Simulation summary

Calculations on the reaction O-H* + Ru(tmm)(CO)3 → O-Ru(CO)3(tmm·H)* (Ru(tmm)(CO)3 = tricarbonyl(trimethylenemethane)ruthenium) at a full inhibitor layer of 1,2,4-triazole (bound by triazole + OH* → C2H2N3* + H2O; 3.4 per nm²) on amorphous SiO2 with 4.1 OH per nm² (1.45 nm² cell) with r²SCAN+rVV10 (remark: an unconfirmed saddle; one patch of a glass that a learned potential made; the slab has a lower form) yield a TS bond length of the reacting H–C pair of 1.31 Å, a TS bond length of the reacting Ru–O pair of 3.70 Å, a TS bond length of the reacting O–H pair of 1.51 Å and a TS bond length of the reacting Ru–C pair of 2.37 Å.